DFT results

crystal	system	functional	remark	result
a C vacancy near the interface of SiO2 on 4H-SiC(11-20)	2.3 Å into the 4H-SiC from interface 1, at a site bonded to 4 Si	r2SCAN	one site in one model; the carrier is trapped on other atoms nearby; involves a charge that breaks a bond of the interface's own; the same calculation in HSE06 missed its lab check	effective electron correlation energy, U_eff, of the defect in charge state +1 1.31 eV; effective electron correlation energy, U_eff, of the defect in charge state 0 0.97 eV; effective electron correlation energy, U_eff, of the defect in charge state -1 0.80 eV
O vacancy near the interface of orthorhombic HfO2(100) on amorphous SiO2	4.4 Å into the amorphous SiO2 from interface 1, at a site bonded to 2 Si	HISS	one site in one model; not converged with the cell's size; the same calculation in HSE06 missed its lab check	effective electron correlation energy, U_eff, of the defect in charge state +1 0.05 eV
O interstitial near the amorphous Hf0.5Zr0.5O2/amorphous SiO2 interface	1.2 Å into the amorphous Hf0.5Zr0.5O2 from interface 1, bonded to 3 Zr at charge +1, bonded to 3 Zr at charge -2	r2SCAN	one site in one model; includes a wider rearrangement of the stack; the defect moves or rebonds away from this site; not converged with the cell's size; the same calculation in HSE06 missed its lab check	effective electron correlation energy, U_eff, of the defect in charge state -1 -0.16 eV
an interstitial O2 molecule in amorphous Ga-Zn oxide (Ga:Zn = 2:1)	at a site beside a void where it rests at charge 0 as a triplet O2 molecule, with O bonded to no metal, and O bonded to no metal	HISS	a learned potential made the glass; not checked against measurements, and a related check on crystals missed; one site in one model	effective two-electron correlation energy (U_eff) -1.02 eV
O interstitial near the amorphous Al2O3/amorphous SiO2 interface	5.6 Å into the amorphous SiO2 from interface 1, bonded to 1 O + 1 Si at charge +1, bonded to 2 Si at charge -2	r2SCAN	one site in one model; not converged with the cell's size; the same calculation in HSE06 missed its lab check	effective electron correlation energy, U_eff, of the defect in charge state -1 -0.62 eV
V_O near the SiO2/Al0.25Ga0.75N interface on the polar faces of Al0.25Ga0.75N	4.7 Å into the amorphous SiO2 from interface 2, the N face, (000-1), of Al0.25Ga0.75N against SiO2, at a site bonded to 2 Si	HISS	one site in one model; its rebonding leaves an atom further out short of a bond; the same calculation in HSE06 missed its lab check	effective electron correlation energy, U_eff, of the defect in charge state +1 -1.69 eV
V_Ga near the HfO2/GaN(0001) interface	6.1 Å into the GaN from interface 1, the Ga face, (0001), of GaN against HfO2, at a site bonded to 4 N	HISS	one site in one model; the defect moves or rebonds away from this site; a broken-symmetry spin state; the same calculation in HSE06 missed its lab check	effective electron correlation energy, U_eff, of the defect in charge state +2 -0.41 eV; effective electron correlation energy, U_eff, of the defect in charge state +1 0.23 eV
interstitial H near the interface of HfO2/SiO2 on Si(110)	1.8 Å into the amorphous SiO2 from interface 1, the upper (110) face of Si against SiO2, bonded to 1 O at charge +1, bonded to 1 Hf + 1 Si at charge -1	HISS	one site in one model; the H stays a proton, with its electrons on the stack's own atoms; its depth differs with its charge; the same calculation in HSE06 missed its lab check	effective electron correlation energy, U_eff, of the defect in charge state 0 -1.25 eV